r2SCAN+U predicts that Ca2FeAlO5 (Ima2) has an average vibrational frequency of the calcium atoms of 211 1/cm, an average vibrational frequency of the iron atoms of 259 1/cm, an average vibrational frequency of the aluminum atoms of 477 1/cm and an average vibrational frequency of the oxygen atoms of 419 1/cm.
r2SCAN meta-GGA predicts that In2O3 (Pbca) has an average vibrational frequency of the indium atoms of 173 1/cm and an average vibrational frequency of the oxygen atoms of 426 1/cm.
r2SCAN meta-GGA gives Cs2Ba2(CO3)3 (I213) an average vibrational frequency of the cesium atoms of 63 1/cm, an average vibrational frequency of the barium atoms of 100 1/cm, an average vibrational frequency of the carbon atoms of 992 1/cm and an average vibrational frequency of the oxygen atoms of 456 1/cm.
r2SCAN meta-GGA predicts that ScTaP (Pnma) has an average vibrational frequency of the scandium atoms of 227 1/cm, an average vibrational frequency of the tantalum atoms of 153 1/cm and an average vibrational frequency of the phosphorus atoms of 307 1/cm.
r2SCAN meta-GGA gives Ba2Ir3O9 (I23) an average vibrational frequency of the barium atoms of 96 1/cm, an average vibrational frequency of the iridium atoms of 194 1/cm and an average vibrational frequency of the oxygen atoms of 448 1/cm.
r2SCAN+rVV10 gives As2TeSe2 (C2/m) an average vibrational frequency of the arsenic atoms of 139 1/cm, an average vibrational frequency of the tellurium atoms of 97 1/cm and an average vibrational frequency of the selenium atoms of 129 1/cm.
r2SCAN+U gives Sr4CrMoO8 (C2/m) an average vibrational frequency of the strontium atoms of 139 1/cm, an average vibrational frequency of the chromium atoms of 325 1/cm, an average vibrational frequency of the molybdenum atoms of 275 1/cm and an average vibrational frequency of the oxygen atoms of 391 1/cm.
r2SCAN meta-GGA gives LiTlO2 (I41/amd) an average vibrational frequency of the lithium atoms of 224 1/cm, an average vibrational frequency of the thallium atoms of 113 1/cm and an average vibrational frequency of the oxygen atoms of 305 1/cm.
r2SCAN meta-GGA predicts that RuBe2 (P63/mmc) has an average vibrational frequency of the ruthenium atoms of 172 1/cm and an average vibrational frequency of the beryllium atoms of 516 1/cm.
r2SCAN meta-GGA predicts that Al2GeO4(OH)2 (C2/c) has an average vibrational frequency of the aluminum atoms of 428 1/cm, an average vibrational frequency of the germanium atoms of 304 1/cm, an average vibrational frequency of the oxygen atoms of 516 1/cm and an average vibrational frequency of the hydrogen atoms of 1653 1/cm.
r2SCAN meta-GGA predicts that SrTa2O6 (P4/mmm) has an average vibrational frequency of the strontium atoms of 136 1/cm, an average vibrational frequency of the tantalum atoms of 184 1/cm and an average vibrational frequency of the oxygen atoms of 418 1/cm.
r2SCAN+rVV10 gives Au2SeS (Cm) an average vibrational frequency of the gold atoms of 93 1/cm, an average vibrational frequency of the selenium atoms of 177 1/cm and an average vibrational frequency of the sulfur atoms of 287 1/cm.
r2SCAN meta-GGA predicts that Au3O2(CO3)2 (P21/c) has an average vibrational frequency of the gold atoms of 137 1/cm, an average vibrational frequency of the carbon atoms of 978 1/cm and an average vibrational frequency of the oxygen atoms of 509 1/cm.
r2SCAN meta-GGA predicts that BaIn2O4 (P21/m) has an average vibrational frequency of the barium atoms of 104 1/cm, an average vibrational frequency of the indium atoms of 176 1/cm and an average vibrational frequency of the oxygen atoms of 382 1/cm.
r2SCAN meta-GGA gives ZrPtSi (Pnma) an average phonon frequency ⟨ω⟩ of 209 1/cm, a Debye temperature from the mean lattice vibrational frequency of 400 K, a maximum phonon gap of 107 1/cm, an energy of zero-point lattice vibrations of 38.8 meV atom⁻¹ and a constant-volume specific heat (Cv, 298 K) of 0.215 J/g·K.
r2SCAN+rVV10 predicts that MgSb2F12 (C2) has an average vibrational frequency of the magnesium atoms of 326 1/cm, an average vibrational frequency of the antimony atoms of 244 1/cm and an average vibrational frequency of the fluorine atoms of 334 1/cm.
r2SCAN meta-GGA predicts that Tl2Ni3Se4 (Fmmm) has an average phonon frequency ⟨ω⟩ of 135 1/cm, a Debye temperature from the mean lattice vibrational frequency of 259 K, a maximum phonon gap of 20 1/cm, an energy of zero-point lattice vibrations of 25.1 meV atom⁻¹ and a constant-volume specific heat (Cv, 298 K) of 0.237 J/g·K.
r2SCAN meta-GGA predicts that PbFCl-type NdSeF has an average vibrational frequency of the neodymium atoms of 121 1/cm, an average vibrational frequency of the selenium atoms of 149 1/cm and an average vibrational frequency of the fluorine atoms of 250 1/cm.
r2SCAN meta-GGA predicts that Tb5O4(SeO3)2Cl3 (C2/m) has an average vibrational frequency of the terbium atoms of 136 1/cm, an average vibrational frequency of the selenium atoms of 265 1/cm, an average vibrational frequency of the chlorine atoms of 148 1/cm and an average vibrational frequency of the oxygen atoms of 430 1/cm.
r2SCAN meta-GGA predicts that Cu2F5 (C2/c) has an average phonon frequency ⟨ω⟩ of 283 1/cm, a Debye temperature from the mean lattice vibrational frequency of 542 K, a maximum phonon gap of 0 1/cm, an energy of zero-point lattice vibrations of 52.6 meV atom⁻¹ and a constant-volume specific heat (Cv, 298 K) of 0.662 J/g·K.
r2SCAN meta-GGA gives KScS2 (R-3m) an average vibrational frequency of the potassium atoms of 133 1/cm, an average vibrational frequency of the scandium atoms of 203 1/cm and an average vibrational frequency of the sulfur atoms of 227 1/cm.
r2SCAN+rVV10 predicts that AgIn5S8 (P-42m) has an average vibrational frequency of the silver atoms of 67 1/cm, an average vibrational frequency of the indium atoms of 123 1/cm and an average vibrational frequency of the sulfur atoms of 246 1/cm.
r2SCAN meta-GGA predicts that NbFeSb (F-43m) has an average vibrational frequency of the niobium atoms of 192 1/cm, an average vibrational frequency of the iron atoms of 255 1/cm and an average vibrational frequency of the antimony atoms of 168 1/cm.
r2SCAN meta-GGA gives SnGe7 (P-43m) an average vibrational frequency of the tin atoms of 142 1/cm and an average vibrational frequency of the germanium atoms of 183 1/cm.
r2SCAN+rVV10 gives CdSe (P63/m) an average vibrational frequency of the cadmium atoms of 97 1/cm and an average vibrational frequency of the selenium atoms of 139 1/cm.
r2SCAN meta-GGA predicts that Cd2Si2AsP3 (C2) has an average vibrational frequency of the cadmium atoms of 100 1/cm, an average vibrational frequency of the silicon atoms of 345 1/cm, an average vibrational frequency of the arsenic atoms of 181 1/cm and an average vibrational frequency of the phosphorus atoms of 300 1/cm.
r2SCAN meta-GGA predicts that MgCd3O4 (Pmmm) has an average vibrational frequency of the magnesium atoms of 248 1/cm, an average vibrational frequency of the cadmium atoms of 137 1/cm and an average vibrational frequency of the oxygen atoms of 341 1/cm.
r2SCAN meta-GGA predicts that D03 Ta3W has an average vibrational frequency of the tantalum atoms of 133 1/cm and an average vibrational frequency of the tungsten atoms of 130 1/cm.
r2SCAN meta-GGA gives TaPtAl (F-43m) an average vibrational frequency of the tantalum atoms of 151 1/cm, an average vibrational frequency of the platinum atoms of 141 1/cm and an average vibrational frequency of the aluminum atoms of 297 1/cm.
r2SCAN+U predicts that mikasaite (Fe2(SO4)3) has an average vibrational frequency of the iron atoms of 242 1/cm, an average vibrational frequency of the sulfur atoms of 689 1/cm and an average vibrational frequency of the oxygen atoms of 513 1/cm.
r2SCAN meta-GGA gives V3Te (Pm-3n) an average vibrational frequency of the vanadium atoms of 238 1/cm and an average vibrational frequency of the tellurium atoms of 166 1/cm.
r2SCAN meta-GGA gives RbLaSi(CN2)4 (I-4) an average vibrational frequency of the rubidium atoms of 44 1/cm, an average vibrational frequency of the lanthanum atoms of 130 1/cm, an average vibrational frequency of the silicon atoms of 534 1/cm, an average vibrational frequency of the carbon atoms of 859 1/cm and an average vibrational frequency of the nitrogen atoms of 583 1/cm.